Computed values

Calculations on Cs$_2$GdErTe$_4$ in P-3m1, trigonal with r2SCAN+rVV10 shifted to the HSE06 gap yield an ordinary refractive index at 589 nm of 2.87 and a refractive index n$_c$ at 589 nm of 2.65.

Calculations on Mg$_3$Zr$_2$TiN$_6$ in C2/m, monoclinic with r2SCAN shifted to the HSE06 gap yield a n (λ = 589 nm, E at 35° to c) of 2.81, a refractive index at 589 nm in a direction 48° from the a axis of 3.17 and a n$_b$(589 nm) of 3.19.

With r2SCAN+rVV10 shifted to the HSE06 gap, we obtain for Cs$_2$AgNbS$_4$ in Fddd, orthorhombic a n (E ∥ a, λ = 589 nm) of 2.39, a n$_b$(589 nm) of 2.30 and a refractive index n$_c$ at 589 nm of 2.25.

With r2SCAN shifted to the HSE06 gap, we obtain for NaLaTiO4 in P4/nmm an ordinary refractive index at 589 nm of 2.03 and a refractive index n$_c$ at 589 nm of 2.08.

With r2SCAN shifted to the HSE06 gap, we obtain for Sr$_2$CaNpO$_6$ in P2$_1$/c, monoclinic a n (λ = 589 nm, E at 15° to c) of 1.94, a n$_b$(589 nm) of 1.95 and a refractive index at 589 nm in a direction 20° from the a axis of 1.96.

With r2SCAN+rVV10 shifted to the HSE06 gap, we obtain for RbNpS$_2$ in P6$_3$/mmc, hexagonal an ordinary refractive index at 589 nm of 2.25 and a refractive index n$_c$ at 589 nm of 2.21.

Calculations on β-MnTe$_2$O$_5$ with r2SCAN+U shifted to the HSE06 gap yield a n (E ∥ a, λ = 589 nm) of 2.14, a n$_b$(589 nm) of 2.16 and a refractive index n$_c$ at 589 nm of 2.16.

Calculations on C$_{18}$H$_{18}$Br$_2$N$_2$O$_2$ in P-1, triclinic with r2SCAN+rVV10 shifted to the HSE06 gap yield an index of refraction at 589 nm along a principal axis tilted 32° from b of 1.57, a refractive index at 589 nm in a direction 26° from the a axis of 1.86 and a n (λ = 589 nm, E at 20° to c) of 2.03.

Calculations on PbAsO2F in Cmcm with r2SCAN shifted to the HSE06 gap yield a n (E ∥ a, λ = 589 nm) of 2.16, a n$_b$(589 nm) of 2.24 and a refractive index n$_c$ at 589 nm of 2.20.

Calculations on RhTaO$_4$ in I4$_1$md, tetragonal with r2SCAN shifted to the HSE06 gap yield an ordinary refractive index at 589 nm of 2.63 and a refractive index n$_c$ at 589 nm of 2.70.

Calculations on CeCl9Cs3Li2 in P-3m1, trigonal with r2SCAN+rVV10 shifted to the HSE06 gap yield an ordinary refractive index at 589 nm of 1.82 and a refractive index n$_c$ at 589 nm of 1.86.

With r2SCAN+rVV10 shifted to the HSE06 gap, we obtain for C$_{18}$H$_{12}$CuIN$_6$S$_2$ in P-1, triclinic a n (λ = 589 nm, E at 46° to c) of 1.83, a refractive index at 589 nm in a direction 9° from the a axis of 1.93 and an index of refraction at 589 nm along a principal axis tilted 35° from b of 2.24.

With r2SCAN shifted to the HSE06 gap, we obtain for Ca$_3$(BO$_3$)$_2$ in Pnnm, orthorhombic a n (E ∥ a, λ = 589 nm) of 1.69, a n$_b$(589 nm) of 1.68 and a refractive index n$_c$ at 589 nm of 1.69.

Calculations on SrBi7Ti6O24 in P1 with r2SCAN shifted to the HSE06 gap yield an index of refraction at 589 nm along a principal axis tilted 35° from b of 2.52, a refractive index at 589 nm in a direction 44° from the a axis of 2.64 and a refractive index at 589 nm in a direction 46° from the a axis of 2.74.

With r2SCAN+rVV10 shifted to the HSE06 gap, we obtain for C$_{19}$H$_{17}$Cl$_2$PPd in P-1, triclinic a 589 nm index of refraction with vibration direction approximately normal to (100) of 1.80, a n (λ = 589 nm, E at 9° to c) of 1.93 and an index of refraction at 589 nm along a principal axis tilted 10° from b of 1.96.

Calculations on C12H10Cl2CsN2O4 in P-1 with r2SCAN+rVV10 shifted to the HSE06 gap yield a refractive index at 589 nm in a direction 16° from the a axis of 1.31, an index of refraction at 589 nm along a principal axis tilted 24° from b of 2.07 and a n (λ = 589 nm, E at 38° to c) of 2.34.

With r2SCAN shifted to the HSE06 gap, we obtain for N8PuSr4Th3 in R-3m, rhombohedral an ordinary refractive index at 589 nm of 2.91 and a refractive index n$_c$ at 589 nm of 2.68.

With r2SCAN+rVV10 shifted to the HSE06 gap, we obtain for Cs$_3$La$_2$AcS$_6$ in C2/m, monoclinic a n(589 nm, E ⊥ ab) of 2.15, a n$_b$(589 nm) of 2.24 and a n (E ∥ a, λ = 589 nm) of 2.24.

Calculations on Zn$_2$VO$_4$ in Imma, orthorhombic with r2SCAN+U shifted to the HSE06 gap yield a n (E ∥ a, λ = 589 nm) of 2.23, a n$_b$(589 nm) of 2.13 and a refractive index n$_c$ at 589 nm of 2.43.

With r2SCAN+rVV10 shifted to the HSE06 gap, we obtain for CsRbSiTeS2 in C2/m a n$_b$(589 nm) of 1.97, a refractive index along a* (λ = 589 nm) of 2.09 and a refractive index n$_c$ at 589 nm of 2.23.

Calculations on C$_6$H$_{10}$Cl$_2$N$_2$O in P-1, triclinic with r2SCAN+rVV10 shifted to the HSE06 gap yield a n (λ = 589 nm, E at 40° to c) of 1.60, a n (λ = 589 nm, E at 50° to c) of 1.86 and a refractive index at 589 nm in a direction 47° from the a axis of 1.89.

With r2SCAN shifted to the HSE06 gap, we obtain for KNaPrNbO$_5$ in P4/nmm, tetragonal an ordinary refractive index at 589 nm of 1.91 and a refractive index n$_c$ at 589 nm of 1.89.

With r2SCAN+rVV10 shifted to the HSE06 gap, we obtain for C5H8LiNO4 in P212121 a n (E ∥ a, λ = 589 nm) of 1.58, a n$_b$(589 nm) of 1.65 and a refractive index n$_c$ at 589 nm of 1.60.

With r2SCAN shifted to the HSE06 gap, we obtain for BaSn$_2$F$_6$ in C2/c, monoclinic a n (E ∥ a, λ = 589 nm) of 1.78, a n$_b$(589 nm) of 1.80 and a n(589 nm, E ⊥ ab) of 1.95.